Calculated properties

Co2AuCu (P4/mmm, tetragonal) by EAM (force field) (remark: doubtful: it relaxed to a cell whose proportions differ from the given one's by over 8%) -> lowest optical phonon at the zone centre (negative if imaginary) 124.6 cm⁻¹
Hf4RhIn (P4/mmm, tetragonal) by PET-OMAD-S (machine-learned potential) -> lowest optical phonon at the zone centre (negative if imaginary) 56.97 cm⁻¹
AlSiP (P3m1, trigonal) by PBEsol -> lowest optical phonon at the zone centre (negative if imaginary) 89.74 cm⁻¹, mean lattice thermal conductivity at 300 K 71.89 W/(m K), lattice thermal conductivity across the c axis at 300 K 74.84 W/(m K), lattice thermal conductivity along the c axis at 300 K 66.00 W/(m K), mean lattice thermal conductivity at 300 K with a single isotope of each element 72.69 W/(m K)
TiPH (F-43m) by PBEsol -> lowest optical phonon at the zone centre (negative if imaginary) -446.2 cm⁻¹
Mg2PbSiP4 (I-4), on the lattice of Mg2PbSiAs4 by PBEsol -> lowest optical phonon at the zone centre (negative if imaginary) 90.57 cm⁻¹
hexagonal-diamond Ge (P6_3/mmc, hexagonal), -1% uniaxial strain along [1-100] by vdW-DF3-opt2 -> lowest optical phonon at the zone centre (negative if imaginary) 29.88 cm⁻¹
KAu2PSe4 (I222, orthorhombic), at 4.5 GPa by SevenNet-l3i5 (machine-learned potential) (remark: doubtful: it relaxed to a cell whose proportions differ from the given one's by over 8%) -> lowest optical phonon at the zone centre (negative if imaginary) -34.88 cm⁻¹
La2Pt2Hg (Immm, orthorhombic), on the lattice of La2Pt2Zn by HSE06 -> lowest optical phonon at the zone centre (negative if imaginary) 55.63 cm⁻¹
AuGa (P-6m2, hexagonal) by r2SCAN -> lowest optical phonon at the zone centre (negative if imaginary) 104.9 cm⁻¹
BaCoAsO6 (P312) by MACE-MPA-0+D3(BJ) (machine-learned potential) -> lowest optical phonon at the zone centre (negative if imaginary) 91.68 cm⁻¹
La2HfN (Immm, orthorhombic) by PET-OMat-S (machine-learned potential) -> lowest optical phonon at the zone centre (negative if imaginary) 87.17 cm⁻¹
K2MnCl4Br2 (I4/mmm), +1.2% biaxial strain in the (001) plane by MACE-MPA-0 (machine-learned potential) -> lowest optical phonon at the zone centre (negative if imaginary) -26.02 cm⁻¹
Cu2ZrCl6 (R-3, rhombohedral) by PET-OMat-S+D3(BJ) (machine-learned potential) -> lowest optical phonon at the zone centre (negative if imaginary) 51.96 cm⁻¹
BeCdSeTe (Pmm2, orthorhombic), +0.5% uniaxial strain along [001] by PBEsol -> lowest optical phonon at the zone centre (negative if imaginary) 64.19 cm⁻¹
TiPtCu (P4/nmm, tetragonal) by PET-MAD-S 1.6 (machine-learned potential) -> lowest optical phonon at the zone centre (negative if imaginary) 78.31 cm⁻¹
GaGeSb (R-3m, rhombohedral) by PET-OMAD-S (machine-learned potential) (remark: metallic, and in good metals electrons carry most of the heat; the lattice part leaves out scattering by electrons, so may be too high) -> lowest optical phonon at the zone centre (negative if imaginary) 34.02 cm⁻¹, mean lattice thermal conductivity at 300 K 12.62 W/(m K), lattice thermal conductivity across the c axis at 300 K 12.72 W/(m K), lattice thermal conductivity along the c axis at 300 K 12.41 W/(m K), mean lattice thermal conductivity at 300 K with a single isotope of each element 12.94 W/(m K)